Calculations on the ligand transfer F* + AlCl3 → Cl* + AlFCl2, which hands Cl to a top Al atom (originally bonded to 6 F) on α-AlF3(01-12) at its sixfold site (1.92 nm² cell) with r2SCAN+rVV10 yield a length of the new Cl-Al bond in the product of 2.14 Å.